According to r²SCAN, rock-salt BaO (Fm-3m) (remark: no self-trapped carrier was found) has a stabilization energy due to electron self-trapping of 0.00 eV.

At the r²SCAN level, Sr3Zr2O7 (I4/mmm) (remark: no self-trapped carrier was found) shows a stabilization energy due to electron self-trapping of 0.00 eV and an E_ST (electron localised on a metal or metalloid) of 0.00 eV.